LiTaO$_{3}$ [Cmcm]; r2SCAN (remark: doubtful: it includes the strain energy of another functional's geometry); relative energy E$_{rel}$ (reference: R3c structure) 202.6 meV atom⁻¹